Calculated properties

Compound; Symmetry; System; Theory; Remark; Result
Mg₃Hf₂ZrNi₃; Amm2; -; HSE06; -; "electronic density of states near the Fermi level (within about 0.4 eV) 0.638 states/eV per atom; ΔE_mix vs. P-62m MgZrNi and P-62m MgHfNi -0.239 meV/atom"
UBiTe; P4/nmm; (100) slab, t_film = 6.5 Å; HSE06; -; magnetization M 0.85 μ_B/atom
TaW₃N₄; P-6m2; substitutional sulfur impurity at the nitrogen site (S_N) (next to 3 Ta and 3 W), substitution level 1/16; HSEsol; -; electronic density of states near the Fermi level (within about 0.4 eV) 0.331 states/eV per atom
HfS₂; R-3m; nanosheet, 3-layer slab; r²SCAN+rVV10; -; electron affinity χ 5.20 eV
RhCo; P-3m1; -; r2SCAN; -; "electronic density of states near the Fermi level (within about 0.2 eV) 1.026 states/eV per atom; spin polarisation in the vicinity of the Fermi level -30.19 %; largest local magnetic moment (spin contribution) 2.086 μB"
CaAu₂Al; R-3m; substitutional zirconium impurity at the calcium site (Zr_Ca), substitution level 1/8; HSE06; -; electronic density of states near the Fermi level (within about 0.4 eV) 0.360 states/eV per atom
CaN6; Fddd; Se substituting for N (2-fold site), 1 in 36; r2SCAN; -; ΔE_sub 3.60 eV
Zr₂Ta₂MoC₅; C2/m; -; PBEsol; -; electronic density of states near the Fermi level (within about 0.4 eV) 0.294 states/eV per atom
CaCu2Al; R-3m; -; vdW-DF-C09; doubtful: it includes the strain energy of another functional's geometry; E_f -0.21 eV/atom
CaAgBi; Cmc2₁; neutral interstitial copper atom (Cuᵢ), supercell size: 24 atoms, reference: pure elements; LDA; doubtful: it includes the strain energy of another functional's geometry; formation energy E_f 1.24 eV
CsK₃Mg₂Pb₂; Pm; substitutional sodium impurity at the magnesium site (Na_Mg), substitution level 1/8; PBEsol; -; ΔE_sub 0.34 eV
gamma-CuMoO₄; -; substitutional nitrogen impurity at the oxygen site (N_O) (site 6 of 12), substitution level 1/24; r²SCAN0; -; "computed gap between the highest occupied and lowest unoccupied levels 1.828 eV; cell spin magnetic moment 5 μB; largest local magnetic moment (spin contribution) 0.816 μB"
chalcopyrite AgInTe₂; -; substitutional antimony impurity at the indium site (Sb_In), substitution level 1/10; r2SCAN; -; ΔE_sub 1.78 eV
CoPtNiSi3; R3m; (11-20) surface, 7.4 Å film; r2SCAN; doubtful: the cells may differ in a second way, such as a distortion that only some of them made, so their differences needn't come from the stated change; surface energy per unit area 1.69 J/m2
Hf₆AuAs₂; P-62m; (10-10) slab, t_film = 6.4 Å; r2SCAN; -; computed E_g 0.00 eV
Rb2SrSnTe4; I-42m; (001) surface, 11.9 Å film; rev-vdW-DF2; doubtful: it includes the strain energy of another functional's geometry; surface energy per unit area 0.54 J/m2
AgHgSI; P212121; -; GW (G0W0 from PBE); -; computed E_g 2.55 eV
GaAl₃N₂Sb₂; Cmm2; substitutional sulfur impurity at the antimony site (S_Sb), substitution level 1/8; HSE06; -; electronic density of states near the Fermi level (within about 0.4 eV) 0.154 states/eV per atom
TiMnIrGe; F-43m; -; PBEsol+DMFT; -; computed E_g 0.00 eV
La₃Pd₃PtGa₄; Imm2; -; PBEsol; -; average nearest-neighbor distance around Pt (CN = 3) 2.520 Å
Sr₄PSe₂; Cmcm; substitutional arsenic impurity at the phosphorus site (As_P), substitution level 1/6; TM; -; electronic density of states near the Fermi level (within about 0.4 eV) 0.453 states/eV per atom
Mg3BN3; P4/mmm; -; HSE06; -; "computed maximum gap around the Fermi energy 1.332 eV; computed gap between the highest occupied and lowest unoccupied levels 1.332 eV"
Y₄Ni₃Bi₈; P-4m2; neutral vacant nickel site (Va_Ni) (site 3 of 3), supercell size: 30 atoms, reference: pure elements; LDA; doubtful: it includes the strain energy of another functional's geometry; formation energy E_f 0.36 eV
zircon-type ScAsO₄; I4₁/amd; -; r²SCAN+rVV10; -; "computed maximum gap around the Fermi energy 4.518 eV; computed gap between the highest occupied and lowest unoccupied levels 4.518 eV"